Computed values

With r2SCAN, we obtain for cubic perovskite SrSiO3 (-2.4% axial strain in the [110] direction) a lowest zone-center optical phonon frequency (negative if imaginary) of 247.8 cm⁻¹, an average lattice thermal conductivity at 300 K of 17.12 W/m-K and an average lattice thermal conductivity of the isotopically pure crystal at 300 K of 17.23 W/m-K.
Calculations on Cu2ZrP2 in P-3m1 with LDA yield a lowest zone-center optical phonon frequency (negative if imaginary) of 111.7 cm⁻¹.